Formula & System & Theory & Remark & Result \\
\hline
amorphous ternary oxide containing gallium and zinc in a mole ratio of 2 to 1 & Ga atom (bonded to 4 O; 3.14 Å from the defect) at an O vacancy holding two H (charge +2; as one H on metal and a hydroxyl; the missing O was bonded to 3 Ga; nearest metals Ga at 1.6 Å, Ga at 2.0 Å, Ga at 2.7 Å, Ga at 3.4 Å and Ga at 3.4 Å) & LAK on r2SCAN geometries & such values missed their lab check; a learned potential made the glass; includes a lasting rearrangement of the glass & C_Q(⁷¹Ga) 14.9 MHz \\
Ir(111) with a quarter monolayer of O adsorbed at fcc hollows in a (2×2) pattern & C atom (in C4F5; bonded to F and C, and to O of the surface) of reacted hexafluorobutadiene (split into F (on Ir) and C4F5 (on Ir and O)), adsorbate coverage of 0.98 per nm² & RPBE ΔSCF on r2SCAN+rVV10 geometries & its lab check passed, but had no case like this; other products may be lower & binding energy of the C 1s photoemission line (zero at the Fermi level, calibrated using one measured line) 287.60 eV \\
SiO2 on Si0.75Ge0.25(001) strained to Si & Si dangling bond (backed by two Si and one Ge, a model of the Pb1 centre) near the interface, 1.0 Å into the Si0.75Ge0.25 from interface 1, total charge 0, reaction: Si-H + H2O → Si-OH + H2 & HSE & one path at one site in one model; not checked against measurements & relative energy of the initial configuration (zero: neutral passivated defect alone + gaseous H2O) 0.02 eV; energy at the top of the reaction barrier, taking the isolated uncharged passivated site plus H2O in vacuum as zero 2.16 eV \\
SiH2I/t-WSi2(112) (Si-terminated) & - & optB88-vdW//rev-vdW-DF2 & the same calculation in rev-vdW-DF2 missed its lab check; some starts fell apart, so it may be short-lived & formation energy w.r.t. SiH4(g) + HI(g) + H2(g) -1.80 eV \\